Compound; Symmetry; Case; Functional; Remark; IP [eV]; experimental value
1T-Sc2CCl2; -; atomically thin sheet, 3L; DFT-LDA; -; 6.13; -
wurtzite AlN; P6_3mc, no. 186; (11-20)-oriented surface, 4.7 Å thick layer; GGA-PBE; -; 5.36; AlN (P63mc): ionisation energy = 9.5 eV (air-exposed epitaxial film, unchanged after sputter and anneal, synchrotron ARUPS)
ordered GaTe0.5Se0.5; R3m, no. 160; atomically thin sheet, 2L; PBE+D3(BJ); doubtful; 5.49; -
chalcopyrite AgGaSe2; I-42d, no. 122; (110)-oriented surface, 4.2 Å thick layer; HSE; -; 6.65; -
GaAlP2; R3m; (11-20) surface, 3.9 Å film; GGA-PBEsol; -; 5.81; -
ordered GeTe0.5Se0.5; -; atomically thin sheet; DFT-LDA; -; 4.30; -
zircon-type LuPO4; I41/amd; (110) surface, 4.8 Å film; HSE06@PBE; -; 8.80; -
PbFCl-type BaHCl; -; (100)-oriented surface, 6.6 Å thick layer; rSCAN; -; 4.82; -